DFT results

crystal	symmetry	functional	magnetic moment [μB/atom]
BiZnPd	F-43m	DFT-PBEsol	0.00
InTiHfN	P-3m1	DFT (r2SCAN)	0.00
MgCaK2F6	Fm-3m	DFT (r2SCAN)	0.00
Ta2NiTe5	Cmcm	r2SCAN+rVV10	0.00
HgRbF3	P6_3/mmc	DFT (r2SCAN)	0.00
BS	I4/m	r2SCAN+rVV10	0.00
beta-SrSi2	I41/amd	DFT (r2SCAN)	0.00
ZnGeN2	C222	hybrid DFT (HSE06)	0.00
MnGe3Se4	R3m	r2SCAN+rVV10	0.00
TaC	P63/mmc	DFT (r2SCAN)	0.00
NaGe	Cmcm	DFT (r2SCAN)	0.00
MoSrLiN3	Pna2_1	DFT (r2SCAN)	0.00